Simulation summary

* Ag2BrCl (P4/mmm): GGA-PBEsol (remark: doubtful: it includes the strain energy of another functional's geometry) energy of mixing from AgBr and AgCl in the Fm-3m structure 5.728 meV/atom
* ordered AgBr0.75Cl0.25 (Pm-3m, No. 221): HSE06 (remark: doubtful: it includes the strain energy of another functional's geometry) energy of mixing from AgBr and AgCl in the Fm-3m structure 3.517 meV/atom